HSE06 ΔSCF on r²SCAN+rVV10 geometries run on bare GaAs(110), surface Ga atom (bonded to 3 As, and to Cl of the adsorbate; 0.5 Å below the adsorbate-free surface's top heavy atom) beside intact adsorbed ZrCl4, coverage 0.74 per nm² (remark: its lab check passed, but had no case like this) finished: ΔEB(Ga 2p3/2) relative to the substrate line = 0.22 eV
r²SCAN molecular dynamics run on initially bare cubic TaN(100), then modified (added F: 2.6 per nm²), recoil ejection of F from the surface, primary knock-on atom F in the topmost position, 1 F–Ta bond to the slab, directed along the normal toward vacuum, 0.77 nm² cell, 0 K (remark: not checked against measurements; the fragment may still share charge with the slab where its flight was stopped) finished: energy threshold for recoil-induced ejection (E_thr) = 6.10 eV, minimum recoil energy for ejection over the removal energy at frozen geometry = 0.99
PBE0-D3(BJ)//ωB97X-D3(BJ) run on gas-phase dissociative ionization e⁻ + SeCl(OtBu) → SeCl⁺ + OtBu + 2 e⁻ (remark: not checked against measurements) finished: 0 K thermochemical threshold energy = 11.58 eV
HSE run on In vacancy near the interface of HfO₂ on an In-terminated InAs(001) surface, 6.7 Å into the InAs from interface 2, the lower cation-terminated (001) face of InAs against HfO2, at a site bonded to 4 As (remark: one site in one model; one charge is only metastable; the defect moves or rebonds away from this site; this method missed its lab check) finished: vertical trap level above EV of InAs, charge state +2 → +3 = -0.09 eV, reorganization energy in the final charge state, q = +2 → +3 = 0.66 eV, offset ΔQ of the potential energy minima in the configuration coordinate diagram, +3/+2 = 9.1 amu^½ Å
r²SCAN on r²SCAN+rVV10 geometries run on Ir(111) slab with a p(2×2) array of O adatoms in threefold fcc positions (¼ monolayer), surface Ir atom (bonded to H and 9 Ir, and to Al of the adsorbate; 1.2 Å below the adsorbate-free surface's top heavy atom; one of 2 alike) beside reacted AlH3(NMe3) (split into C3H11AlN (on Ir and O) and H (on Ir)), adsorbed at an areal density of 0.98/nm² (remark: other products may be lower) finished: Bader charge on Ir in the ground state = -0.28 e, Ir Bader charge (core-hole state, incl. hole charge) = -0.41 e
optB88-vdW//rev-vdW-DF2 run on CH₃N(CH₃)CH₂CHNCH₂* → CH₃N(CH₃)CH₂CHNCH* + H* on the Al-terminated NiAl(100) surface (remark: not checked against measurements) finished: reaction energy with each species adsorbed separately = -0.15 eV
LAK on r²SCAN geometries run on rutile GeO2 (P42/mnm) with Nb on 4.17% of the Ge sites (1.5×10²¹ cm⁻³), periodic array of neutral dopants, at the undoped r2SCAN lattice, no spin-orbit coupling (remark: not checked against measurements) finished: centroid of the minority-spin Nb d resonance in the conduction band, measured from the valence band maximum = 4.69 eV, onset of the minority-spin Nb d-derived conduction-band states above the VBM = 4.42 eV, E_top of the minority-spin Nb d conduction-band level − E_VBM = 4.95 eV, minority-spin Nb d-level occupancy in the CB = 0.0 %, percentage of the minority-spin Nb d level in the conduction band residing on the Nb atom = 68 %
transition-state theory on ωB97M-V//r²SCAN+rVV10 run on Si₀.₅Ge₀.₅(100) with Si–Ge dimers carrying OH on Si and H on Ge, on alternate sides of the row, etch step (*GeH)(*Si)2Si(OH) + HF(g) → (*GeH)(*Si)SiF(OH) + *SiH (HF breaking the Si-Si back bond), site Si initially bonded to O (1.66 Å), Si (2.35 Å), Si (2.37 Å) and Ge (2.47 Å), 1.22 nm² cell (remark: r2SCAN+rVV10 missed its lab check on barriers; one random arrangement of the alloy) finished: log10 r (r in s⁻¹ per free site) from the gas phase at 1 Torr, 250 °C = -8.2, log10 r (r in s⁻¹ per free site) from the gas phase at 1 Torr, 600 °C = -3.7, base-10 logarithm of the forward rate constant in s⁻¹ at 25 °C, with the adsorbed state as the initial state = -16.7, base-10 logarithm of the forward rate constant in s⁻¹ at 250 °C, with the adsorbed state as the initial state = -4.1, base-10 logarithm of the forward rate constant in s⁻¹ at 600 °C, with the adsorbed state as the initial state = 2.7
r²SCAN+rVV10 run on H-Ge(110) surface with each top Ge atom singly terminated, etch step Cl2(g) → Cl (on a further Ge) + Cl (on the site's own Ge), with the surface's Ge-Ge and Ge-Ge parted, and Ge-H formed (the first reaction of Cl2 near the Ge-Ge chain bond of (*Ge)(*GeH)2GeH), cell area 1.36 nm² (remark: not checked against measurements) finished: ΔE_ads prior to reaction (< 0 when bound) = -0.23 eV, energy change on forming the product from the separated reactants = -1.23 eV
rev-vdW-DF2 run on (101) surface of α-cristobalite SiO₂ with 4.9 Q³ silanols/nm², band of the O-H stretch of OH bonded to Si (2 modes per cell) at the reacting site after the step O-Hf(C5H5)2Cl* + H2O → O-Hf(C5H5)2(OH)* + HCl (earlier: HfCp2Cl2 binds at O-H and loses Cl as HCl), 1.6 nm² surface cell (remark: such values missed their lab check in r2SCAN+rVV10; the product may have lower forms) finished: harmonic vibrational frequency (intensity-weighted average) = 3686 cm⁻¹
HSE run on ordered GeSe₀.₇₅S₀.₂₅ (P-1), Mo at an interstitial site, ordered phase of the alloy (remark: a lower state may be missing; less sure for a partly filled d or f shell; this method missed its lab check) finished: (+3/+2) CTL above the VBM = 0.54 eV, (+3/+2) CTL below the CBM = 0.92 eV, (+2/0) CTL above the VBM = 0.64 eV, (+2/0) CTL below the CBM = 0.82 eV, (0/-2) CTL above the VBM = 1.12 eV, (0/-2) CTL below the CBM = 0.34 eV
r²SCAN run on amorphous In-Ga-Zn oxide (In:Ga:Zn = 1:3:6), O atom (bonded to 2 Ga and 1 Zn at 1.84 to 1.95 Å) (the lower in coupling of 2 such), defect-free, quenched sample 8 (remark: such values missed their lab check; a learned potential made the glass) finished: ¹⁷O quadrupole coupling constant (C_Q) = 4.05 MHz, quadrupolar asymmetry parameter ηQ = 0.83
r²SCAN on HSE06 geometries run on zircon (ZrSiO₄), N–P complex (N_{O}–P_{Si}), charge -1, spin 1/2, about C1 symmetry, nucleus: Si with 4 O at 1.61 to 1.63 Å, 3.68 Å from the atom with the most spin (remark: this charge is never the stable one; the isotropic part lacks core polarization) finished: ²⁹Si Fermi contact term = -0.72 MHz, ²⁹Si dipolar hyperfine coupling T (A∥ = a_iso + 2T) = -0.59 MHz
rev-vdW-DF2 run on the reaction Ru(CH2CHCHCH2)(PhEt)* → Ru(CH2CHCHCH2)* + PhEt* on Ru(10-15) precovered with 1.2 PhEt per nm², 1.69 nm² cell, PhEt: ethylbenzene (remark: this method missed its lab check on clean surfaces' barriers; an adsorbate's ring lies on the surface, and has nearly left its metal; the barrier may be too high, as the path starts above the reactants' lowest state; the saddle has no imaginary mode on a rigid slab) finished: transition-state energy relative to the adsorbed reactant = 0.96 eV
LAK on r²SCAN geometries run on amorphous ternary oxide containing indium and zinc in a mole ratio of 1 to 3, O atom (bonded to 4 Zn; 2.65 Å from the defect) at interstitial H (charge -1; as a hydroxyl; nearest metals Zn at 2.5 Å, Zn at 2.6 Å, Zn at 2.7 Å, Zn at 2.7 Å and In at 2.9 Å) (remark: such values missed their lab check; a learned potential made the glass; it may ionize in a larger cell; metals trap two of the electrons, and in HSE06 such forms are almost never as stable as charge +1; includes a lasting rearrangement of the glass) finished: ¹⁷O quadrupole coupling constant (C_Q) = 1.19 MHz
RPBE run on single Ni adatom on the Fe(100) surface finished: nearest Fe neighbor distance at the minimum-energy binding site = 2.42 Å, elevation above the unadsorbed surface's outermost atom at the energetically lowest site = 1.35 Å, QTAIM (Bader) charge at the minimum-energy site = -0.36 e, abs(ms) of the adatom from Hirshfeld partitioning, lowest-energy adsorption site = 1.08 μB
TASK run on germanium vacancy close to the interface between SiO₂ and Si₀.₅Ge₀.₅(001) strained to the Si lattice constant, 9.1 Å from interface 2 on the Si₀.₅Ge₀.₅ side, at a site with 2 Ge and 2 Si nearest neighbours (remark: one site in one model; not converged with the cell's size; the same calculation in HSE06 missed its lab check) finished: U_eff = E(q+1) + E(q−1) − 2E(q) at q = 0 = 0.57 eV
GGA-PBEsol run on non-crystalline Ti₅₄Si₃₆O₁₀, prepared by the melt-quenching technique (remark: a learned potential made the glass) finished: mass per unit volume = 4.35 g/cm^3
rev-vdW-DF2 run on bare WC(0001), ending in W, ordered monolayer of the amine C8H19N (R-NH2 → RNH2*, R = octyl), Γ = 3.9 molecules nm⁻², 2/cell (remark: this kind of calculation missed its lab check) finished: d_SAM (top uncoated-surface atom to top adsorbate atom, excl. H) = 8.9 Å
DD-r²SCAN run on wurtzite GaN (P63mc), Mn on Ga's site next to a vacancy of N, net spin 5 μB at charge 0 and 4 μB at charge -1 (remark: such values missed their lab check) finished: FWHM at 0 K of the luminescence from hole capture by a centre of charge -1 = 0.40 eV
r²SCAN-D4//ωB97X-D3(BJ) run on intermediate in the gas-phase exchange of ligands between MoBr₄ and BCl₃ to give MoBr₃Cl and BBrCl₂, spin multiplicity 3, containing both old and new bonds (remark: not checked against measurements) finished: H_rel (298 K, separated reactants as zero) = 17.4 kJ mol⁻¹
HSE run on c-indium oxide, Rh substitutional on In, charge +1, spin 1/2, on the In site with 6 O at a mean 2.18 Å, about Ci symmetry, nucleus: O with 4 In at 2.13 to 2.23 Å, 4.07 Å from the atom with the most spin, mean of 2 alike finished: ¹⁷O A_iso = -1.64 MHz, uniaxial hyperfine constant b of the oxygen-17 nucleus (A∥ = a + 2b) = -1.37 MHz, nuclear quadrupole coupling constant of ¹⁷O = -1.03 MHz, electric field gradient asymmetry parameter = 0.76, atomic spin population (Voronoi partitioning) = 0.007 electrons, integrated p spin density inside the atomic PAW sphere = 0.007 electrons
HSE06 ΔSCF on r²SCAN+rVV10 geometries run on bare monoclinic HfO2(001), Cl atom (bonded to Ti; one of 2 alike) of intact adsorbed TiCl4, coverage 0.95 per nm² (remark: not checked against measurements; the surface is metastable, as it has a lower form; at best metastable, as a reacted form is lower) finished: Cl 2p3/2 XPS chemical shift referenced to the Cl atom bonded to Ti in the free TiCl₄ molecule = -1.54 eV
PBE0-D3(BJ)//ωB97X-D3(BJ) run on prereactive complex in the gas-phase abstraction reaction of F atoms with Ta(CH₃)₃Cl₂ forming Ta(CH₂)(CH₃)₂Cl₂ and HF, spin doublet (remark: not checked against measurements) finished: H_rel (298 K, separated reactants as zero) = -300.9 kJ mol⁻¹
DD-PBE0 on HSE06 geometries run on zinc oxide, Ir substitutional on Zn, charge +1, spin 1, about Cs symmetry, nucleus: Zn with 4 O at 1.95 to 1.96 Å, 3.4 Å from the atom with the most spin, mean of 2 alike (remark: the isotropic part lacks core polarization) finished: isotropic part of the zinc-67 hyperfine coupling = 4.97 MHz, ⁶⁷Zn anisotropic hyperfine constant b (A∥ = a + 2b) = 0.59 MHz
HSE run on oxygen vacancy in amorphous tin–zinc oxide (Sn:Zn atomic ratio 1:1), average over sites, Fermi energy at the conduction band bottom, with respect to ½O₂ (remark: a learned potential made the glass; not checked against measurements; some of its traps are shallow in r2SCAN, and may ionise in a larger cell) finished: energy required to form the defect in charge state 0 = 3.12 eV
ωB97M-V/SMD//B3LYP-D4 with no outer waters run on aqueous [Mn(H2PO4)(H2O)5]²⁺, octahedral, quintet, ligand bound by 1 phosphoryl O, protonated at phosphoryl O ×2; ligand, in any protonation state: phosphate finished: WBI(Mn–O), ligand phosphoryl group = 0.57, lowest Mn–OH2 Wiberg bond index = 0.18, WBI_max(Mn–OH₂) = 0.34
detailed balance with unit sticking on rev-vdW-DF2 run on SiCl₄ on the Si-terminated ZrSi₂(021) surface (axes c < a < b) (remark: this method missed its lab check on binding energies) finished: log10(k_des/s⁻¹) at 200 °C = 12.4, log10(k_des/s⁻¹) at 300 °C = 12.9, log10(k_des/s⁻¹) at 400 °C = 13.2
PBEsol ΔSCF on HSE06 geometries run on (001)Si/Al₂O₃ structure, O atom (bonded to 3 Al at 1.79 to 1.85 Å; 2.3 Å from the defect's centre; 2.7 Å into the amorphous Al2O3 from the interface) at an O vacancy (charge +2; 2.8 Å into the amorphous Al2O3 from the interface) in a stack (remark: atoms' shifts narrowly missed their lab check; one small model of the interface; includes a wider rearrangement of the stack) finished: change in the same atom's O 1s binding energy on introducing the defect = 1.51 eV, initial-state O 1s binding energy shift relative to the same atom in the defect-free structure = 1.50 eV, final-state (screening) contribution to the O 1s binding energy shift relative to the same atom in the defect-free structure = 0.01 eV
r²SCAN run on Sr interstitial in a-Si₂N₂O, charge 0 e, most stable site in each amorphous cell, cell-averaged (remark: not checked against measurements; a learned potential made the glass; the guest binds to a flaw of the glass in some cells; the glass settled further in some cells) finished: dissolution energy relative to bulk Sr = -1.99 eV, E_sol vs. isolated Sr atom = -3.82 eV
HSE run on N on O's site with added H near the interface of amorphous HfO2 on amorphous In3GaZn2O8, 2.6 Å into the amorphous In3GaZn2O8 from interface 1 (remark: one site in one model; includes a wider rearrangement of the stack; its depth differs with its charge; the passivant doesn't stay bonded at the defect; a nearby site is lower; a lower state of another sort isn't counted; not checked against measurements) finished: Eb(H) at constant q = +5 (vs. free H atom, Eb > 0 means bound) = 3.05 eV, binding energy Eb referenced to an isolated H atom, positive for a bound state, for the Fermi level at the valence band maximum of amorphous In₃GaZn₂O₈ = 4.11 eV, H binding energy with EF at midgap of a-In₃GaZn₂O₈ (free-atom reference, positive = bound) = 3.05 eV
rev-vdW-DF2 run on bare CoSi2(111), ending in a Si-Co-Si trilayer, ordered monolayer of the phosphonic acid C12H27O3P (R-PO(OH)2 → RPO3H* + ½ H2, R = dodecyl), Γ = 3.28 molecules nm⁻², 2/cell (remark: not checked against measurements) finished: reaction energy per molecule relative to the uncoated surface and gas-phase molecules (negative = favorable) = -2.84 eV, monolayer formation energy per unit area from the uncoated surface and the gas (negative if favourable) = -9.3 eV/nm², surface work function prior to functionalisation = 5.31 eV